Computed values

Formula & Space group & System & Method & Remark & Result \\
\hline
α-cristobalite SiO2 (101) with silanol number αOH = 4.9 nm⁻² (single silanols) & - & C atom (bonded to H, 2 C and Sr; one of 10 alike) of intact adsorbed SrCp2, adsorbate coverage of 0.61 per nm² & HSE06 ΔSCF on r²SCAN+rVV10 geometries & not checked against measurements & core-level C 1s binding-energy shift (relative to C bonded to H, 2 C and Sr in gaseous SrCp2) -1.17 eV \\
monoclinic HfO2(-111) hydroxylated to 2.3 bridged and 2.3 terminal OH groups/nm² & - & C atom (in C2H6HfN; bonded to 3 H and N; one of 2 alike) of the adsorbed product of the step O-H* + (O)2Hf(NMe2)2* → (O)3Hf(NMe2)* + HNMe2 (earlier: Hf(NMe2)4 binds at O-H and loses NMe2 as HNMe2, then the grafted group loses NMe2 as HNMe2 to another O-H), adsorbate coverage of 0.76 per nm² & HSE06 ΔSCF on r²SCAN+rVV10 geometries & not checked against measurements; the product may have lower forms & core-level C 1s binding-energy shift (relative to C bonded to 3 H and N in gaseous Hf(NMe2)4, a mean over 8 such atoms) -0.44 eV \\
bulk LaCl3 & P63/m & etch reaction LaCl3(s) + 3 CH3OH(g) → La(OCH3)3(g) + 3 HCl(g) & r²SCAN+rVV10 & - & overall reaction energy per atom removed 5.32 eV \\
zinc-blende InP & F-43m & N on P's site next to interstitial H, charge +1, atom: In with 1 N at 2.25 Å and 3 P at 2.54 to 2.58 Å, 2.3 Å from the defect & HSE06 ΔSCF on r²SCAN geometries & such values missed their lab check, which had only other elements; one k-point can split like atoms by about 0.3 eV & core-level In 3d binding-energy shift (relative to the perfect crystal) 0.43 eV \\
a Ga dangling bond (backed by three N) with Ge in place of the Ga near the interface of Si3N4 on the polar faces of Al0.25Ga0.75N & - & 0.6 Å into the Al0.25Ga0.75N from interface 1, the metal face, (0001), of Al0.25Ga0.75N against Si3N4 & HISS & one site in one model; a hybrid's energy for a metal is a doubtful reference; not checked against measurements & passivation reaction energy (negative if exothermic) exchanging atoms with Ge and α-Ga (Fermi level at mid-gap of Al0.25Ga0.75N) 1.26 eV \\
F/AlN(0001) at θ = 0.75 F per surface Al & - & Cl atom (bonded to Mo; one of 2 alike) of intact adsorbed MoO2Cl2, adsorbate coverage of 1.00 per nm² & r²SCAN+rVV10 & the slab has an unscreened polarization field; a bond of the surface opens & bond length Cl-Mo 2.22 Å; height above the adsorbate-free surface's top heavy atom 2.6 Å \\
oxygen vacancy near the interface of (0001)-oriented GaN with Al2SiO5 & - & 2.5 Å deep in amorphous Al2SiO5, from the N-face GaN(000-1) interface (no. 2), at a site with bonds to 1 Al and 1 Si & HISS & one site in one model; a metastable level in HSE06; not converged with the cell's size; the same calculation in HSE06 missed its lab check & transition level above valence band of GaN (+1/0) 2.41 eV \\
tantalum metal & Im-3m & Al solute substituting for Ta at the 71° mixed dislocation with Burgers vector 1/2⟨111⟩, b = 1/2⟨111⟩, ξ ∥ ⟨111⟩, (110) glide plane, defect repeated periodically every 8.5 Å along the line & PBEsol & - & distance from Al to its nearest atom (at the core) 2.59 Å; Löwdin charge of Al (at the core) -0.54 e; distance of its best site from the core's centre 1.4 Å; excess Voronoi volume of its best site in the clean core -4.4 % \\
amorphous In-Ga-Zn oxide (In:Ga:Zn = 4:2:3) & - & O atom (bonded to 2 In and 2 Zn; 3.57 Å from the defect) at an O vacancy with one H 3.4 Å away (charge -1; as H on metal; the missing O was bonded to 1 In, 1 Ga and 2 Zn; the metals nearest to the vacant site are In at 1.4 Å, In at 2.1 Å, In at 2.1 Å, Zn at 3.0 Å and Ga at 3.4 Å) & r2SCAN & such values missed their lab check; a learned potential made the glass; metals trap two of the electrons, and in HSE06 such forms are almost never as stable as charge +1 & quadrupole coupling C_Q of ¹⁷O -3.19 MHz; field-gradient asymmetry η 0.66 \\
a-InGaO (In:Ga = 1:2) & - & O atom (bonded to 2 In and 2 Ga; to 1 In and 2 Ga without the defect; 2.58 Å from the defect) at an O vacancy holding one H (charge +1; as H on metal; the missing O was bonded to 1 In and 3 Ga; nearest metals Ga at 1.9 Å, Ga at 1.9 Å, Ga at 2.2 Å, In at 2.3 Å and Ga at 3.4 Å) & r2SCAN & such values missed their lab check; a learned potential made the glass & quadrupole coupling C_Q of ¹⁷O -1.24 MHz; field-gradient asymmetry η 0.62 \\
tetragonal barium titanium oxide & P4mm & Y_Ti & HSE06 & the perfect host is probably unstable at 0 K; not checked against measurements & highest stable charge 1 e \\
a-InGaZnO (In:Ga:Zn = 1:1:2) & - & O atom (of a hydroxyl; neighbours Zn at 2.09 Å (which has 4 O), In at 2.16 Å (6 O), In at 2.32 Å (5 O); H at 0.995 Å; 1.0 Å from the defect) at interstitial H (charge +1; as a hydroxyl; nearest metals Zn at 2.5 Å, Zn at 2.5 Å, In at 2.7 Å, In at 2.7 Å and In at 2.7 Å) & r2SCAN & such values missed their lab check; a learned potential made the glass; includes a lasting rearrangement of the glass & quadrupole coupling C_Q of ¹⁷O -4.41 MHz; field-gradient asymmetry η 0.59 \\
ZrPtGa & P-62m & - & TASK & not checked against measurements; the lattice has imaginary phonons at 295 K in one or more functionals & ballistic conductance per area (across the (0001) plane) 0.528 ×10¹⁵ S/m²; ballistic conductance per area (across the (10-10) plane) 0.0616 ×10¹⁵ S/m²; ballistic conductance per area (across the (11-20) plane) 0.0611 ×10¹⁵ S/m²; ballistic conductance per area (across the (10-11) plane) 0.456 ×10¹⁵ S/m²; ballistic conductance per area (mean over all planes) 0.270 ×10¹⁵ S/m² \\
Al(N(CH3)2)(iPr-amd) adsorbed on Al/Cu-terminated η2-CuAl(001) (axes b < c < a) & - & iPr-amd: N,N'-diisopropylacetamidinate & optB88-vdW//rev-vdW-DF2 & the same calculation in rev-vdW-DF2 missed its lab check & formation energy (against Al(s), CH4(g), NH3(g) and H2(g)) 4.89 eV \\
gaseous [TaCl5]2 & - & name: tantalum pentachloride dimer & G0W0@ωB97X-D3(BJ)//ωB97X-D3(BJ) & not checked against measurements & binding energy of occupied level 1 (counted from the highest, with levels of like energy grouped) 11.3 eV; binding energy of occupied level 2 (counted from the highest, with levels of like energy grouped) 11.7 eV; binding energy of occupied level 3 (counted from the highest, with levels of like energy grouped) 12.1 eV; binding energy of occupied level 4 (counted from the highest, with levels of like energy grouped) 12.4 eV; binding energy of occupied level 5 (counted from the highest, with levels of like energy grouped) 12.7 eV; binding energy of occupied level 6 (counted from the highest, with levels of like energy grouped) 13.5 eV \\
a-InZnO (In:Zn = 1:2) & - & Zn atom (bonded to 5 O; 2.95 Å from the defect) at interstitial H (charge -1; as H on metal; nearest metals Zn at 1.7 Å, Zn at 1.7 Å, Zn at 2.6 Å, Zn at 2.7 Å and Zn at 2.9 Å) & r2SCAN & such values missed their lab check; a learned potential made the glass; usually not the lowest form at this charge; includes a lasting rearrangement of the glass; the sign means little, as η is near 1 & quadrupole coupling C_Q of ⁶⁷Zn -18.3 MHz; field-gradient asymmetry η 0.96 \\